harmonic transition-state theory on RPBE//rev-vdW-DF2 predicts that the elementary step CH$_{3}$CH$_{2}$CH$_{2}$* + * → CH$_{3}$CHCH$_{2}$* + H* on Mo$_{3}$Si(110) with Si termination has a log10 of the forward rate constant in s⁻¹ (200 °C) of 0.9, a log10 of the forward rate constant in s⁻¹ (300 °C) of 2.9, a log10 of the forward rate constant in s⁻¹ (400 °C) of 4.4 and a log10 of the backward rate constant in s⁻¹ (300 °C, per site at unit coverages) of 11.0.
harmonic transition-state theory on optB88-vdW//rev-vdW-DF2 predicts that bond cleavage in SiH$_{4}$* giving SiH$_{3}$* + H* on Si-terminated C54-TiSi$_{2}$(111) after preadsorption of 7.3 Cl atoms nm⁻² (1.36 nm² cell) (remark: the same calculation in rev-vdW-DF2 missed its lab check on clean surfaces' barriers; the surface itself rearranges; the layer rearranges into a lower form than its reference; the layer has a lower arrangement that the search missed; counts from the reactant's rearranged layer; the top may be too high, as its layer is in a higher form than the reactant's; may include a further rebuilding of the surface) has a log10 of the forward rate constant in s⁻¹ (200 °C) of 3.7, a log10 of the forward rate constant in s⁻¹ (300 °C) of 4.9 and a log10 of the forward rate constant in s⁻¹ (400 °C) of 5.8.
harmonic transition-state theory on optB88-vdW//rev-vdW-DF2 gives the loss of one N atom from adsorbed CH$_{2}$N to the Al/Co-terminated CoAl(110) surface, leaving CH$_{2}$* and N* (remark: the same calculation in rev-vdW-DF2 missed its lab check on barriers) a log10 of the forward rate constant in s⁻¹ (200 °C) of -5.4, a log10 of the forward rate constant in s⁻¹ (300 °C) of -2.1, a log10 of the forward rate constant in s⁻¹ (400 °C) of 0.2 and a log10 of the backward rate constant in s⁻¹ (300 °C, per site at unit coverages) of -0.2.
harmonic transition-state theory on rev-vdW-DF2 predicts that the reaction CH2C* + O* → CHC* + OH* on Ru(0001) (remark: this method missed its lab check on barriers) has a log10 of the forward rate constant in s⁻¹ (200 °C, per site at unit coverages) of -4.9, a log10 of the forward rate constant in s⁻¹ (300 °C, per site at unit coverages) of -1.7, a log10 of the forward rate constant in s⁻¹ (400 °C, per site at unit coverages) of 0.5 and a log10 of the backward rate constant in s⁻¹ (300 °C, per site at unit coverages) of 3.0.
harmonic transition-state theory on r2SCAN+rVV10//rev-vdW-DF2 gives the reaction Ti(CH3CH(CH3)OH)(CH3CH(CH3)O)(NH2)* → Ti(CH3CH(CH3)O)(NH2)* + CH3CH(CH3)OH* on N/Ti-terminated TiN(100) (remark: the same calculation in rev-vdW-DF2 missed its lab check on barriers) a log10 of the forward rate constant in s⁻¹ (200 °C) of 9.6, a log10 of the forward rate constant in s⁻¹ (300 °C) of 10.2, a log10 of the forward rate constant in s⁻¹ (400 °C) of 10.6 and a log10 of the backward rate constant in s⁻¹ (300 °C, per site at unit coverages) of 10.1.
harmonic transition-state theory on RPBE//rev-vdW-DF2 predicts that CH$_{2}$CCHCCH* → CH$_{2}$CCHC* + CH* on Al-terminated θ-CuAl$_{2}$(001) has a log10 of the forward rate constant in s⁻¹ (200 °C) of 0.0, a log10 of the forward rate constant in s⁻¹ (300 °C) of 2.3, a log10 of the forward rate constant in s⁻¹ (400 °C) of 4.0 and a log10 of the reaction probability per collision from the gas (300 °C) of 0.0.
harmonic transition-state theory on RPBE//rev-vdW-DF2 gives the surface reaction NH$_{2}$N_ads → NH$_{2}$_ads + N_ads on single-crystal Mo(110) a log10 of the forward rate constant in s⁻¹ (200 °C) of 8.4, a log10 of the forward rate constant in s⁻¹ (300 °C) of 9.3, a log10 of the forward rate constant in s⁻¹ (400 °C) of 10.0 and a log10 of the backward rate constant in s⁻¹ (300 °C, per site at unit coverages) of -7.9.
harmonic transition-state theory on rev-vdW-DF2 gives the surface reaction CHCHCHCHCHCH_ads → CHCHCHCHCHC_ads + H_ads on single-crystal Co(0001) (remark: this method missed its lab check on barriers) a log10 of the forward rate constant in s⁻¹ (200 °C) of 9.4, a log10 of the forward rate constant in s⁻¹ (300 °C) of 10.1, a log10 of the forward rate constant in s⁻¹ (400 °C) of 10.6 and a log10 of the backward rate constant in s⁻¹ (300 °C, per site at unit coverages) of 9.1.
harmonic transition-state theory on rev-vdW-DF2 predicts that the reaction Al(CH3CH(CH3)O)(N(CH3)2)* → Al(N(CH3)2)* + CH3CH(CH3)O* on Al-terminated γ-TiAl(110) (remark: this method missed its lab check on barriers) has a log10 of the forward rate constant in s⁻¹ (200 °C) of 4.7, a log10 of the forward rate constant in s⁻¹ (300 °C) of 6.3, a log10 of the forward rate constant in s⁻¹ (400 °C) of 7.4 and a log10 of the backward rate constant in s⁻¹ (300 °C, per site at unit coverages) of 10.6.
harmonic transition-state theory on r2SCAN+rVV10//rev-vdW-DF2 predicts that the loss of one Cl atom from adsorbed Al(CH$_{3}$)$_{2}$Cl to the Al/Ir-terminated IrAl(110) surface, leaving Al(CH$_{3}$)$_{2}$* and Cl* (remark: the same calculation in rev-vdW-DF2 missed its lab check on barriers) has a log10 of the forward rate constant in s⁻¹ (200 °C) of 8.1, a log10 of the forward rate constant in s⁻¹ (300 °C) of 9.0, a log10 of the forward rate constant in s⁻¹ (400 °C) of 9.7, a log10 of the backward rate constant in s⁻¹ (300 °C, per site at unit coverages) of 10.1 and a log10 of the reaction probability per collision from the gas (300 °C) of 0.0.
harmonic transition-state theory on r2SCAN+rVV10//rev-vdW-DF2 predicts that the reaction hfac* + O* → CF3C(O)CC(CF3)O* + OH* on Cu(111) (hfac: hexafluoroacetylacetonate) (remark: the same calculation in rev-vdW-DF2 missed its lab check on barriers) has a log10 of the forward rate constant in s⁻¹ (200 °C, per site at unit coverages) of 5.6, a log10 of the forward rate constant in s⁻¹ (300 °C, per site at unit coverages) of 6.7, a log10 of the forward rate constant in s⁻¹ (400 °C, per site at unit coverages) of 7.6 and a log10 of the backward rate constant in s⁻¹ (300 °C, per site at unit coverages) of 4.5.
harmonic transition-state theory on RPBE//rev-vdW-DF2 gives the reaction Ir(CH2CHCH2)2* + O* → Ir(CH2CHCH2)(CH2CHCH)* + OH* on Ir(111) (remark: the barrier may be far too high, as the path may not begin at the reactant's lowest pose) a log10 of the forward rate constant in s⁻¹ (200 °C, per site at unit coverages) of 1.3, a log10 of the forward rate constant in s⁻¹ (300 °C, per site at unit coverages) of 3.5, a log10 of the forward rate constant in s⁻¹ (400 °C, per site at unit coverages) of 4.9 and a log10 of the backward rate constant in s⁻¹ (300 °C, per site at unit coverages) of 2.9.
harmonic transition-state theory on RPBE//rev-vdW-DF2 gives the cyclo[CH(SiCl)CHCHCHCH](a) → Cp(a) + SiCl(a) step on a NiSi(111) slab with mixed Ni–Si termination (remark: the saddle has no imaginary mode on a rigid slab) a log10 of the forward rate constant in s⁻¹ (200 °C) of 7.6, a log10 of the forward rate constant in s⁻¹ (300 °C) of 8.5, a log10 of the forward rate constant in s⁻¹ (400 °C) of 9.2 and a log10 of the backward rate constant in s⁻¹ (300 °C, per site at unit coverages) of 0.1.
harmonic transition-state theory on RPBE//rev-vdW-DF2 gives Si$_{3}$H$_{8}$_ads → SiH$_{3}$SiH$_{2}$SiH$_{2}$_ads + H_ads on silicon-terminated tetragonal MoSi$_{2}$(112) (remark: the reactant is unbound in this method, so this means little) a log10 of the forward rate constant in s⁻¹ (200 °C) of 7.5, a log10 of the forward rate constant in s⁻¹ (300 °C) of 8.2 and a log10 of the forward rate constant in s⁻¹ (400 °C) of 8.7.
harmonic transition-state theory on r2SCAN+rVV10//rev-vdW-DF2 gives the reaction W(cyclo[CCHCHCHCHCH])(C6H6)* → W(C6H6)* + cyclo[CCHCHCHCHCH]* on Si-terminated tetragonal WSi2(112) (remark: the same calculation in rev-vdW-DF2 missed its lab check on barriers) a log10 of the forward rate constant in s⁻¹ (200 °C) of 10.6, a log10 of the forward rate constant in s⁻¹ (300 °C) of 11.1, a log10 of the forward rate constant in s⁻¹ (400 °C) of 11.4 and a log10 of the backward rate constant in s⁻¹ (300 °C, per site at unit coverages) of -4.5.
harmonic transition-state theory on r2SCAN+rVV10//rev-vdW-DF2 predicts that the reaction AlH(acac)* → Al(acac)* + H* on Rh(111) (acac: acetylacetonate) (remark: the same calculation in rev-vdW-DF2 missed its lab check on barriers; the slab's lower magnetic state isn't used) has a log10 of the forward rate constant in s⁻¹ (200 °C) of 12.5, a log10 of the forward rate constant in s⁻¹ (300 °C) of 12.7, a log10 of the forward rate constant in s⁻¹ (400 °C) of 12.8 and a log10 of the backward rate constant in s⁻¹ (300 °C, per site at unit coverages) of 13.1.
harmonic transition-state theory on rev-vdW-DF2 predicts that the elementary step CH$_{3}$CCHCCH$_{2}$* + * → CH$_{3}$CCHCCH* + H* on NiSi$_{2}$(111) with Si termination (remark: this method missed its lab check on barriers) has a log10 of the forward rate constant in s⁻¹ (200 °C) of 0.4, a log10 of the forward rate constant in s⁻¹ (300 °C) of 2.7, a log10 of the forward rate constant in s⁻¹ (400 °C) of 4.3 and a log10 of the backward rate constant in s⁻¹ (300 °C, per site at unit coverages) of 6.8.
harmonic transition-state theory on r2SCAN+rVV10//rev-vdW-DF2 gives the reaction Al(CH3CH(CH2)CH3)2(N(CH3)2)* → Al(CH3CH(CH2)CH3)2* + N(CH3)2* on Al-terminated Al3Ta(110) (remark: the same calculation in rev-vdW-DF2 missed its lab check on barriers) a log10 of the forward rate constant in s⁻¹ (200 °C) of 5.3, a log10 of the forward rate constant in s⁻¹ (300 °C) of 6.8, a log10 of the forward rate constant in s⁻¹ (400 °C) of 7.8, a log10 of the backward rate constant in s⁻¹ (300 °C, per site at unit coverages) of 8.1 and a log10 of the reaction probability per collision from the gas (300 °C) of 0.0.
harmonic transition-state theory on rev-vdW-DF2 gives the reaction CH3CH(CH3)NCHCNC(CH2)CH3* → CH3CH(CH3)NCHCNC(CH2)CH2* + H* on Ni(111) (remark: this method missed its lab check on barriers) a log10 of the forward rate constant in s⁻¹ (200 °C) of 8.2, a log10 of the forward rate constant in s⁻¹ (300 °C) of 9.0, a log10 of the forward rate constant in s⁻¹ (400 °C) of 9.5 and a log10 of the backward rate constant in s⁻¹ (300 °C, per site at unit coverages) of 7.5.
harmonic transition-state theory on RPBE//rev-vdW-DF2 gives the reaction Sc(CH3CH(CH2)CH3)Cl2* → ScCl2* + CH3CH(CH2)CH3* on Al/Sc-terminated Al3Sc(111) (remark: an earlier saddle may be higher) a log10 of the forward rate constant in s⁻¹ (200 °C) of 8.7, a log10 of the forward rate constant in s⁻¹ (300 °C) of 9.3, a log10 of the forward rate constant in s⁻¹ (400 °C) of 9.7 and a log10 of the backward rate constant in s⁻¹ (300 °C, per site at unit coverages) of 11.0.
harmonic transition-state theory on r2SCAN+rVV10//rev-vdW-DF2 predicts that the reaction CHNH* → CH* + NH* on Si/Ti-terminated Ti5Si3(0001) (remark: the same calculation in rev-vdW-DF2 missed its lab check on barriers; run without spin, with rev-vdW-DF2's change with spin added; the program warned about an electronic state) has a log10 of the forward rate constant in s⁻¹ (200 °C) of 3.1, a log10 of the forward rate constant in s⁻¹ (300 °C) of 4.9, a log10 of the forward rate constant in s⁻¹ (400 °C) of 6.2 and a log10 of the backward rate constant in s⁻¹ (300 °C, per site at unit coverages) of -8.2.
harmonic transition-state theory on optB88-vdW//rev-vdW-DF2 predicts that the elementary step SiBrCl$_{3}$* + * → SiBrCl$_{2}$* + Cl* on Mo$_{5}$Si$_{3}$(110) with Si termination (remark: the same calculation in rev-vdW-DF2 missed its lab check on barriers) has a log10 of the forward rate constant in s⁻¹ (200 °C) of 6.6, a log10 of the forward rate constant in s⁻¹ (300 °C) of 7.6, a log10 of the forward rate constant in s⁻¹ (400 °C) of 8.3, a log10 of the backward rate constant in s⁻¹ (300 °C, per site at unit coverages) of -5.7 and a log10 of the reaction probability per collision from the gas (300 °C) of -4.5.
harmonic transition-state theory on optB88-vdW//rev-vdW-DF2 predicts that the elementary step Ta(CH$_{3}$)$_{2}$* + * → Ta(CH$_{2}$)(CH$_{3}$)* + H* on TaSi$_{2}$(10$\bar{1}$2) with Si termination (remark: the same calculation in rev-vdW-DF2 missed its lab check on barriers; the barrier may be too low, as DFT didn't follow the whole path) has a log10 of the forward rate constant in s⁻¹ (200 °C) of 5.8, a log10 of the forward rate constant in s⁻¹ (300 °C) of 7.1, a log10 of the forward rate constant in s⁻¹ (400 °C) of 8.0 and a log10 of the backward rate constant in s⁻¹ (300 °C, per site at unit coverages) of 3.2.
harmonic transition-state theory on rev-vdW-DF2 gives the reaction Co(tmeda)Cl2* → Co(tmeda)Cl* + Cl* on Co/Si-terminated CoSi(100) (tmeda: tetramethylethylenediamine) (remark: this method missed its lab check on barriers) a log10 of the forward rate constant in s⁻¹ (200 °C) of 11.0, a log10 of the forward rate constant in s⁻¹ (300 °C) of 11.5, a log10 of the forward rate constant in s⁻¹ (400 °C) of 11.7, a log10 of the backward rate constant in s⁻¹ (300 °C, per site at unit coverages) of 13.1 and a log10 of the reaction probability per collision from the gas (300 °C) of 0.0.